Calculated properties

Ag6InSb (P4/mmm) by DFT-r2SCAN => DOS within ~0.4 eV of E_F 0.259 states/eV per atom